compound	space group	system	experiment	functional	result
Li2Mn(O2)3	R-3	-	-	r2SCAN+U	largest atomic moment 2.56 μB; magnetisation 0.00 T; lead of parallel spins over the best other order -27 meV per magnetic atom
cristobalite-type BPO4	I-4	-	density 2.81 g/cm³	PBE0	calculated least direct gap 10.40 eV; density 2.74 g/cm³; energy above competing phases -199 meV/atom
OsF4	Fdd2	-	-	r2SCAN+rVV10	density 6.98 g/cm³; energy above competing phases 93 meV/atom; cohesive energy 4.20 eV/atom
MnNbO3	P-1	start: r²SCAN	-	spin-polarised G₀W₀@r2SCAN	margin from the conduction edge up to the lowest empty d level by G0W0 from r2SCAN 0.00 eV